First-principles data

## monoclinic VTaSe5 (Pm, No. 6)
PBE results
remark: doubtful: the gap is so narrow that the bands may be inverted
CBM effective mass: 1.39 m_e

## cubic BTO (Pm-3m, No. 221), [110], [001] shear strain component = +1.8%
PW91 results
CBM effective mass: 0.59 m_e
experiment: unstrained BaTiO3 (phase not stated): electron mass 10 m_e (smallest effective mass, slightly oxygen-deficient)

## orthorhombic GaAl2YN4 (Cmmm, No. 65)
PBE results
remark: doubtful
CBM effective mass: 0.21 m_e

## thortveitite-type zinc pyrovanadate
PBE results
remark: doubtful
CBM effective mass: 1.37 m_e

## tetragonal zircon BVO (I41/amd, No. 141), -2.4% uniaxial strain parallel to [110]
PBE results
CBM effective mass: 1.21 m_e

## trigonal ZnMg2O3 (P-3m1, No. 164), +0.8% uniaxial strain parallel to [0001]
r2SCAN+D4 results
CBM effective mass: 0.34 m_e

## InGa2Al3N6 (Cm), +0.5% uniaxial strain along [001]
r²SCAN results
CBM effective mass: 0.25 m_e

## ScCu2InO4 (P2/m), +0.5% biaxial strain in the (001) plane
mBJ results
CBM effective mass: 0.72 m_e

## rhombohedral TiSiC2 (R3m, No. 160), (0001) in-plane biaxial strain of -2%
PBEsol results
remark: doubtful
CBM effective mass: 0.70 m_e

## monoclinic NbTaAl2S8 (C2, No. 5)
revPBE results
CBM effective mass: 0.78 m_e

## Pb3Ti2SnO9 (Pm), +0.75% biaxial strain in the (001) plane
PBEsol results
remark: doubtful
CBM effective mass: 3.58 m_e

## Sn5MgO6 (P4mm)
r2SCAN+D3(BJ) results
CBM effective mass: 0.37 m_e

## monoclinic Al3YIn2N6 (Cm, No. 8), (001) in-plane biaxial strain of -0.5%
PBEsol results
CBM effective mass: 0.21 m_e

## hexagonal TlGaS2 (thallium gallium disulfide) (P-6m2, No. 187)
PBE+D3(BJ) results
CBM effective mass: 0.09 m_e

## rhombohedral VNbLi2F6 (R3, No. 146), [0001], [11-20] shear strain component = +2.25%
PBEsol results
remark: doubtful
CBM effective mass: 2.30 m_e

## Ge2SiN4 (Pm)
r²SCAN results
CBM effective mass: 0.33 m_e

## rhombohedral BiNa2PO6 (R-3, No. 148)
PBE results
CBM effective mass: 2.41 m_e

## cubic BAs (F-43m), +2.25% shear strain between [110] and [001]
LDA results
remark: doubtful
CBM effective mass: 0.29 m_e

## trigonal GeBi4Te7 (P-3m1, No. 164), [11-20], [1-100] shear strain component = +4.5%
LDA results
remark: doubtful: the gap is so narrow that the bands may be inverted
CBM effective mass: 0.11 m_e
experiment: GeBi4Te7 (P-3m1): electron mass 0.27 m_e (298 K, conductivity mass, strongly degenerate n-type, plasma-edge reflectivity)

## tetragonal HfZrPb2O6 (P4/mmm, No. 123), in the unit cell of Pb2ZrTiO6
PBEsol results
CBM effective mass: 0.25 m_e

## CaPbSn2O6 (P4/mmm)
PBE results
CBM effective mass: 0.22 m_e

## tetragonal SrSnO3 (strontium stannate) (P4/mbm, No. 127), -2.25% biaxial strain in (001), no Poisson relaxation
PBE results
CBM effective mass: 0.28 m_e

## orthorhombic HfLaNO2 (Pmma, No. 51), at 12 GPa
PBEsol results
CBM effective mass: 0.48 m_e

## CdTiSi2O7 (C2)
revPBE results
CBM effective mass: 2.08 m_e

## monoclinic Ta2ScLuO8 (Cm, No. 8), uniaxial [100] strain of -3%, laterally clamped
PBE results
CBM effective mass: 0.95 m_e

## Ge2HfTiO6 (P4/mmm), on the lattice of Sn2HfTiO6
r²SCAN results
CBM effective mass: 0.28 m_e

## HfS3 (P21/m), +4.5% biaxial strain in the (001) plane, other dimensions held
PBE+D3(BJ) results
CBM effective mass: 0.68 m_e

## Cu2AlGaO4 (P312)
revPBE results
CBM effective mass: 0.56 m_e

## monoclinic AlGa2PAs2 (Cm, No. 8), (001) in-plane biaxial strain of -1%
PBEsol results
CBM effective mass: 0.35 m_e

## chalcopyrite zinc silicon arsenide, -3% biaxial strain in (100), no Poisson relaxation
PBE results
CBM effective mass: 0.34 m_e

## tetragonal Sn2Cs2Cl3Br3 (P4mm, No. 99)
r²SCAN results
CBM effective mass: 0.42 m_e

## NaLaHf2O6 (P4/mmm)
r²SCAN results
CBM effective mass: 0.84 m_e